First-principles data

1. Si₅C [P6̄m2, no. 187], uniaxial [11̄00] strain of -2%: WC near-Fermi-level density of states (DOS, window half-width ≈ 0.4 eV) 0.132 states/eV per atom
2. Au5Sn [P-1]: HSE12 near-Fermi-level density of states (DOS, window half-width ≈ 0.4 eV) 0.257 states/eV per atom
3. Pd₂PtSe₆ [R3̄, no. 148]: BEEF-vdW near-Fermi-level density of states (DOS, window half-width ≈ 0.4 eV) 0.400 states/eV per atom, highest phonon frequency at q = 0 for the cell used in the calculation 214.3 cm^-1
4. Mg₅TaO₆ [C2/m, no. 12]: PBEsol+SOC (remark: doubtful: a missing or small moment may come from starting with too little spin, or none) near-Fermi-level density of states (DOS, window half-width ≈ 0.4 eV) 0.430 states/eV per atom
5. Cu₂CdSnSe₂Te₂ [Fmm2, no. 42]: rSCAN near-Fermi-level density of states (DOS, window half-width ≈ 0.4 eV) 0.114 states/eV per atom
6. Cd₃SnSe₄ [Pm3̄m, no. 221]: DFT-PBEsol near-Fermi-level density of states (DOS, window half-width ≈ 0.4 eV) 0.168 states/eV per atom, VRH shear modulus G 30.42 GPa, Hill Young's modulus EH 79.42 GPa, highest phonon frequency at q = 0 for the cell used in the calculation 152.7 cm^-1, mixing enthalpy with respect to Fm3̄m CdSe and Fm3̄m SnSe -8.666 meV per atom, νH 0.305
7. HfNb₂O₄ [I4₁/amd, no. 141], using the HfV₂O₄ cell parameters: rVV10 near-Fermi-level density of states (DOS, window half-width ≈ 0.4 eV) 0.276 states/eV per atom
8. Rh2CuSn [I4/mmm]: DFT-r2SCAN near-Fermi-level density of states (DOS, window half-width ≈ 0.4 eV) 0.441 states/eV per atom, highest phonon frequency at q = 0 for the cell used in the calculation 229.0 cm^-1
9. PtPd₃Mn₄ [I4/mmm, no. 139]: DFT-r2SCAN near-Fermi-level density of states (DOS, window half-width ≈ 0.4 eV) 0.331 states/eV per atom, maximum site-projected spin moment 4.210 μB
10. Sc2Pt2Ni2ZnIn [P-4m2]: DFT-r2SCAN near-Fermi-level density of states (DOS, window half-width ≈ 0.4 eV) 0.571 states/eV per atom, highest phonon frequency at q = 0 for the cell used in the calculation 281.5 cm^-1
11. SnSi₆C₂Ge₅ [R3m, no. 160]: DFT-PBEsol near-Fermi-level density of states (DOS, window half-width ≈ 0.4 eV) 0.094 states/eV per atom, VRH shear modulus G 57.15 GPa, Hill Young's modulus EH 141.8 GPa, elastic tensor component C11 165.0 GPa, elastic tensor component C12 55.52 GPa, elastic tensor component C13 41.74 GPa
12. magnesium silver antimonide (MgAgSb) [F4̄3m, no. 216]: MN15-L near-Fermi-level density of states (DOS, window half-width ≈ 0.4 eV) 0.134 states/eV per atom
13. MgNi₂AuN [P4/mmm, no. 123]: optPBE-vdW near-Fermi-level density of states (DOS, window half-width ≈ 0.4 eV) 0.700 states/eV per atom
14. Ta₂HfSi₃C₆ [P3m1, no. 156]: optB86b-vdW near-Fermi-level density of states (DOS, window half-width ≈ 0.4 eV) 0.311 states/eV per atom
15. TaWS₄ [P1, no. 1]: HSE06+D3(BJ) near-Fermi-level density of states (DOS, window half-width ≈ 0.4 eV) 0.298 states/eV per atom
16. LuIn₂S₄ [Imma, no. 74]: SG4 near-Fermi-level density of states (DOS, window half-width ≈ 0.4 eV) 0.337 states/eV per atom